HSE run on lanthanum oxyhydride (F-43m, No. 216) finished: theoretical direct band gap = 4.96 eV
HSE run on LiSbO3 (C2/m) finished: theoretical direct band gap = 4.83 eV
r2SCAN+rVV10 run on As2Au3Rb3 (R-3m, No. 166) finished: theoretical direct band gap = 1.53 eV
HSE run on Be2S3Zn (Cmc21, No. 36) finished: theoretical direct band gap = 4.93 eV